Crystal & Case & Functional & E$_{vac}$ − E$_F$ [eV] \\
\hline
AgCa$_2$Si & film with its surfaces parallel to the (010) planes, film thickness ~8 Å, plane indexed on the ordered lattice, Cd replacing the outermost Ag atoms & PBE+rVV10L & 3.01 \\
PtSn4-type IrSn$_4$(001) slab & 12.6 Å thin film & r2SCAN+SOC & 4.39 \\